DFT results

According to DD-PBE0, low-density amorphous InGaZnO₄ (5.24 g/cm³) with one O atom replaced by F (at the oxygen site bound to zinc at 1.86 and 1.89 Å and to indium at 2.05 Å before defect formation) (remark: a learned potential made the glass; not checked against measurements; one site in one model) has a Fermi level, counted upwards from the conduction band minimum, at which the ion takes two electrons and parts into a neutral O vacancy and a distant ion (charge +1) of -0.20 eV.

At the DD-PBE0 level, F on O's site in amorphous In-Zn oxide (In:Zn = 1:2) (mean over sites) (remark: a learned potential made the glass; not checked against measurements; some of the neutral vacancies are shallow in r2SCAN, and may ionise in a larger cell) shows a Fermi level, counted upwards from the conduction band minimum, at which the ion takes two electrons and parts into a neutral O vacancy and a distant ion (charge +1) of 0.41 eV.